Calculations on a substitutional nitrogen impurity (N_O) in amorphous In-Ga-Zn-O of composition In:Ga:Zn = 3:2:1 (charge +1, as N bonded to an O, with O bonded to Ga at 1.87 Å, In at 2.16 Å, and N bonded to Ga at 1.88 Å, Ga at 1.98 Å) with r²SCAN (remark: a learned potential made the glass) yield an O–N distance of 1.485 Å, a highest harmonic wavenumber of the defect with the host atoms frozen of 864 cm-1, a q_Bader of that O of -0.91 e and a q_Bader of that N of -0.88 e.

Calculations on the reaction [C5H9O2]* + Hf(NMe2)4 → NMe2* + [C5H9O2]Hf(NMe2)3* (Hf(NMe2)4 = tetrakis(dimethylamido)hafnium) at a full inhibitor layer of pivalic acid (bound by tBuCOOH → C5H9O2* + ½ H2; 3.4 per nm²), less one molecule per cell, on bare Cu(111) (1.48 nm² cell) with r2SCAN+rVV10 (remark: an unconfirmed saddle) yield a Hf–O distance of the forming or breaking bond in the activated complex of 2.07 Å, a Hf–N distance of the forming or breaking bond in the activated complex of 3.16 Å and a N–Cu distance of the forming or breaking bond in the activated complex of 2.02 Å.

Calculations on Ce-doped ZrO2 in the polar Pca2₁ phase, 12.5% of cation sites, with the dopants aggregated on neighbouring sites (unstrained Zr28Ce4O64 supercell) with r²SCAN (remark: not checked against measurements) yield a calculated E_gap (counting any defect levels) of 2.28 eV.

With r2SCAN+rVV10, we obtain for initially unpassivated platinum (110) surface with chlorine adsorbed to an areal density of 18.4 atoms/nm² (0.87 nm^2 surface supercell) (remark: a rebuilt layer, which a real surface needn't reach; its electronic state is in doubt; r2SCAN+rVV10's magnetism here may be an artefact) an average Bader charge before modification on lifted surface Pt bonded to 4 added Cl of -0.03 e, an average Bader charge after modification on lifted surface Pt bonded to 4 added Cl of 0.63 e, an average length of the intact Pt–Pt back bonds before surface modification, for a lifted surface Pt that binds 4 added Cl of 2.775 Å and a mean length after the modification step of the back bonds to platinum that remain intact, at a lifted surface platinum atom bonded to 4 of the added chlorine atoms of 3.379 Å.

With LDA on r2SCAN+rVV10 geometries, we obtain for a free-standing (100) slab of tetragonal (P42/nmc) Hf0.5Zr0.5O2 with 8 cation layers (indexed using lattice parameters 3.6, 3.6 and 5.2 Å, alternating planes of hafnium and zirconium, uptake of 3 H2O per 37 Å² cell on each face) (remark: the same calculation in r2SCAN+rVV10 missed its lab check; it may have no barrier to the lower form; only metastable) a surface energy σ (mean of both faces, relative to the crystal and free H2O at 0 K) of -0.52 J/m^2.

With HSE06 ΔSCF on r2SCAN+rVV10 geometries, we obtain for a Cl atom (bonded to Al of the surface) of reacted SiCl4 (split into Cl3Si (on Al and N) and Cl (on Al)) on clean (10-10)-oriented AlN surface (surface coverage 1.08 nm⁻²) (remark: not checked against measurements; other products may be lower) a Cl 2p3/2 core-level shift with respect to Si-bound Cl in gaseous SiCl4 of -3.22 eV.

With B3LYP-D4/C-PCM with no outer waters, we obtain for the aqueous species Al(C7H3NO4)(H2O)3⁺ (octahedral, singlet, ligand bound by 2 carboxyl O and 1 ring N; ligand, in any protonation state: dipicolinate) an Al–O(carboxyl) distance of 1.896 Å, a distance from the Al center to the ligand's coordinated ring nitrogen of 1.935 Å, a shortest Al–O(water) distance of 1.891 Å and a longest Al–OH2 bond length of 1.937 Å.

Calculations on interstitial C in Ni in Fm-3m (ferromagnetic, most stable site, C next to 6 Ni, C taken from CH4 with release of H2) with RPBE (remark: this method missed its lab check on heats of solution) yield a dissolution energy neglecting zero-point vibrations of 2.07 eV and a solution energy E_sol including zero-point energy of 1.54 eV.

With rev-vdW-DF2, we obtain for the reaction MoH2Cp2* → MoH2(cyclo[CCHCHCHCH])(Cp)* + H* on Mo(110) precovered with 1.1 (Cp) per nm² (cell cross-section 1.75 nm^2) (remark: this method missed its lab check on clean surfaces' barriers; the clean surface's value is doubtful) a change in apparent activation energy relative to the clean surface, both measured from the gas phase of 0.31 eV.

Calculations on cubic dirhodium phosphide in Fm-3m, No. 225 with LAK (remark: not checked against measurements) yield a ρ₀λ product (constant mean free path approximation) of 9.61 ×10⁻¹⁶ Ω m².

Calculations on gaseous SnHEt (name: ethylhydridotin) with binary-encounter-Bethe (BEB) theory on Hartree-Fock orbitals with an ωB97M-V threshold (remark: not checked against measurements) yield a kiz (Maxwellian, Te = 2 eV) of 7.5e-16 m³/s, a kiz (Maxwellian, Te = 3 eV) of 4.4e-15 m³/s, a kiz (Maxwellian, Te = 5 eV) of 2.2e-14 m³/s and a kiz (Maxwellian, Te = 10 eV) of 9.2e-14 m³/s.

Calculations on the gas-phase reaction InH3(NCMe) → InH3 + MeCN (NCMe: acetonitrile) with a collision-limit estimate on r2SCAN-D4//PBE0-D3(BJ) (remark: not checked against measurements) yield a log10 of the upper-bound first-order rate constant (s⁻¹) in the high-pressure limit at 200 °C of 9.7, a log10 of the upper-bound first-order rate constant (s⁻¹) in the high-pressure limit at 300 °C of 10.8 and a log10 of the upper-bound first-order rate constant (s⁻¹) in the high-pressure limit at 400 °C of 11.6.